SnF4(001) slab, top Sn atom (originally bonded to 6 F) carrying 1 C2H5 (the surface has 1 F fewer), 1.65 nm^2 surface supercell / r2SCAN+rVV10 / Bader charge of the Sn atom 2.41 e / sum of the Bader charges of the ligands -0.06 e / outward atomic displacement of Sn 0.17 angstrom / bond length from the Sn atom to its nearest bonded surface atom 2.10 angstrom / number of surface atoms still bonded to the Sn atom 4